DFT results

Within r2SCAN, half-Heusler titanium cobalt antimonide is found to have a volume of 16.7 Å³/atom.
Sn incorporated on the Sb sublattice (Sn(Sb)) in a sheet of InSbSe2Te (25% Sn substitution) was studied in LDA (remark: doubtful), where its net spin magnetic moment per cell equals 0.000 μB and its highest spin moment of any atom equals 0.000 μB.
Ti3SiO8 (Immm, orthorhombic) was studied in PBE0, where its calculated bandgap energy equals 3.92 eV.
Li4NiPdAs4(100) (C2/m, monoclinic) (12.6 Å thin film) was studied in r2SCAN, where its near-Fermi-level density of states (DOS, window half-width ≈ 0.2 eV) equals 0.186 states/eV per atom.
zinc blende magnesium telluride(110) (6.9 Å thin film) was studied in HSE06@PBE, where its electron affinity (EA) equals 3.11 eV.
ZrTi2Si3O12 (P1, triclinic) was studied in HSE06 (remark: doubtful: it includes the strain energy of another functional's geometry), where its energy of mixing ΔE_mix (reference states: TiSiO4 and ZrSiO4, both in space group P2) equals -1.322 meV per atom.
The neutral H interstitial (H(i)) in InAlAsSb (R3m, rhombohedral) (pure-element reservoirs, 28-atom supercell) was studied in PBEsol, where its energy of formation equals 0.55 eV.
Within PET-OMat-S (machine-learned potential), cesium tin(IV) iodide double perovskite(111) (13.9 Å thin film) is found to have an E_surf of 0.02 J m-2.
Within PBE, TiNbRu2 (Fm-3m, cubic) is found to have a near-Fermi-level density of states (DOS, window half-width ≈ 0.4 eV) of 0.848 states/eV per atom.
α-titanium monoxide(100) (16.7 Å thin film) was studied in PBEsol, where its avg. NN distance rNN equals 2.019 angstrom, its film thickness measured between the outermost atomic centers equals 14.83 angstrom and its min. internuclear distance equals 1.950 angstrom.
Ag2GeS3(100) (Cmc2_1, orthorhombic) (11.7 Å thin film) was studied in LDA (remark: doubtful: it includes the strain energy of another functional's geometry), where its E_surf equals 0.28 J m-2.
Within r2SCAN, P substituting for C in Si3C2Ge (Imm2) (10% P) is found to have a near-Fermi-level density of states (DOS, window half-width ≈ 0.4 eV) of 0.105 states/eV per atom.
Within PBEsol, Ni substituting for Li in LiBC5 (Amm2) (16.7% Ni) is found to have a near-Fermi-level density of states (DOS, window half-width ≈ 0.4 eV) of 0.082 states/eV per atom, an electron spin polarization in an energy window around EF of -26.63 %, a net spin magnetic moment per cell of 0.564 μB and a highest spin moment of any atom of 0.415 μB.
A nanosheet of MoO2 (molybdenum dioxide) was studied in PBEsol, where its lattice parameter along the a axis equals 2.798 angstrom, its avg. NN distance rNN equals 2.024 angstrom, its thickness d from the bottommost to the topmost atom equals 2.438 angstrom and its average distance between Mo and its 6 nearest neighbours equals 2.024 angstrom.
Within rev-vdW-DF2, a nanosheet of SnMgO2 (Aem2, orthorhombic) (1-layer) is found to have a calculated min. direct gap of 2.244 eV.
GeSiS4 (I-4) was studied in r2SCAN, where its effective mass of electrons equals 0.94 m_0.
A neutral native N interstitial (N(i)) in Ti2CN (Pmm2, orthorhombic) (pure-element reservoirs, 32-atom supercell) was studied in LDA (remark: doubtful: it includes the strain energy of another functional's geometry), where its energy of formation equals -1.71 eV.
Within PBE+D3, a nanosheet of BiSbSeTe2 (R3m, rhombohedral) (1-layer) is found to have a calculated bandgap energy of 0.78 eV.
Within HSE06@PBE, a nanosheet of ordered InSe0.75S0.25 (Cm, monoclinic) (1-layer) is found to have a calculated bandgap energy of 2.39 eV.
Within PBEsol, NbReSi4(100) (C2/m, monoclinic) (15.8 Å thin film) is found to have a near-Fermi-level density of states (DOS, window half-width ≈ 0.2 eV) of 0.383 states/eV per atom.
Within PBEsol, the (100) surface of Ge3Si (P-4m2) (9.9 Å film, hydrogen-capped) is found to have an IP of 4.40 eV.
YCoC2(010) (Amm2, orthorhombic) (6.8 Å thin film) was studied in r2SCAN (remark: doubtful: it includes the strain energy of another functional's geometry), where its E_surf equals 2.52 J m-2.
Within PBEsol, Zn incorporated on the Pd sublattice (Zn(Pd)) (next to 2 Ag, 4 Au and 6 Pd) in Pd2AuAg (P2/m, monoclinic) (1 out of 16) is found to have a lattice parameter along the a axis of 4.833 angstrom, a cell length b of 2.805 angstrom, a lattice parameter c of 4.869 angstrom, an average bond length at the dopant site (12 nearest neighbors) of 2.787 angstrom and a change in average atomic volume of -0.207 %.
Within HSE06, a film with its surfaces parallel to the (10-10) planes of ZnTe (zinc telluride) (thickness ~7 Å, Se replacing the outermost Te atoms) is found to have a calculated min. direct gap of 2.868 eV.
The (11-20) surface of Mg4AlSb (R-3m) (7.0 Å film) was studied in PBEsol+D3(BJ), where its near-Fermi-level density of states (DOS, window half-width ≈ 0.2 eV) equals 0.454 states/eV per atom.
Within PBE, a neutral native Ca interstitial (Ca(i)) in Ca6N2SbAs (Fm-3m, cubic) (pure-element reservoirs, 30-atom supercell) is found to have an energy of formation of 3.83 eV.
The neutral Cu interstitial (Cu(i)) in Si2GeO6 (C2, monoclinic) (pure-element reservoirs, 54-atom supercell) was studied in PBEsol (remark: doubtful: it includes the strain energy of another functional's geometry), where its energy of formation equals 3.94 eV.
As incorporated on the S sublattice (As(S)) (3-fold site) in Ag2Ta2S3Te3 (Amm2, orthorhombic) (11.1% As substitution) was studied in PBE, where its near-Fermi-level density of states (DOS, window half-width ≈ 0.4 eV) equals 0.232 states/eV per atom.
Within r2SCAN, Sn2Si3Ge (Cm, monoclinic) is found to have a directionally averaged hole effective mass (harmonic mean) of 0.123 m_0 and an energy of mixing ΔE_mix (reference states: SnSi2 and SnGe2, both in space group C2/m) of 5.296 meV per atom.
Zr incorporated on the Ti sublattice (Zr(Ti)) in TiMo (Pm-3m, cubic) (1 out of 16) was studied in r2SCAN, where its energy of substitution equals 0.34 eV.
Sb incorporated on the Ge sublattice (Sb(Ge)) (site 1 of 5) in Ge5Si2 (C2/m, monoclinic) (10% Sb substitution) was studied in PBEsol, where its lattice parameter along the a axis equals 13.35 angstrom, its cell length b equals 4.029 angstrom, its lattice parameter c equals 12.03 angstrom, its average bond length at the dopant site (4 nearest neighbors) equals 2.634 angstrom and its change in average atomic volume equals 4.190 %.
Within rev-vdW-DF2, a nanosheet of GeTiO3 (R-3, rhombohedral) (2-layer-thick film) is found to have a directionally averaged hole effective mass (harmonic mean) of 0.746 m_0.